- Ge8SSe3Te4 (space group Pm), neutral Te vacancy (site 1 of 4), 32-atom cell, from the pure elements: SevenNet-l3i5 (machine-learned potential) (remark: doubtful: it includes the strain energy of another functional's geometry) energy of formation 1.62 eV